Simulation summary

crystal, space group, system, method, remark, result
YGe2SbS5, -, free-standing 2D crystal, DFT-PBE, doubtful, ionization energy 5.65 eV
SnSi2Ge3, Imm2, uniaxially strained by -3% along [010], HSE06@PBE, -, theoretical band gap 0.73 eV